Computed values

* N-decorated O vacancy near the interface of amorphous HfO2 on amorphous In3GaZn2O8, at a depth of 6.4 Å in amorphous In3GaZn2O8 from interface 1: DFT-r2SCAN (remark: one site in one model; a metastable level in HSE06; the glass itself may hold the carrier; includes a wider rearrangement of the stack; the same calculation in HSE06 missed its lab check) (+3/+2) charge transition level above the VBM of amorphous In3GaZn2O8 0.34 eV